1. c-Si, interstitial Rh atom, net spin moment: 2 μB for charge +1, 1 μB for charge 0: DFT-r2SCAN (remark: such values missed their lab check) Franck–Condon energy EFC in final charge state +1, from the ground-state geometry of initial charge state 0 0.03 eV, mean number of phonons emitted (Huang–Rhys factor) on relaxing in charge state +1 from the charge 0 geometry 2.1, effective vibrational energy ħΩ of the charge +1 state along the +1/0 configuration coordinate 16 meV, Franck–Condon energy EFC in final charge state 0, from the ground-state geometry of initial charge state +1 0.02 eV, mean number of phonons emitted (Huang–Rhys factor) on relaxing in charge state 0 from the charge +1 geometry 1.7, effective vibrational energy ħΩ of the charge 0 state along the +1/0 configuration coordinate 12 meV
2. the first transition state in the aqueous cleavage of the Ge-O bond of Ge(OH)3-OGe(OH)3 (a cluster model of GeO2) by HF2⁻, 3 further explicit waters, etchant at 1 mol/L, associative path; at this point: Ge-F forms: B3LYP-D4/C-PCM Ge(central)–O(leaving) bond length 1.768 Å, imaginary frequency magnitude 112 1/cm, length of the partially formed Ge-F bond 2.335 Å, angle of the bond being formed to the leaving-group bond 84 °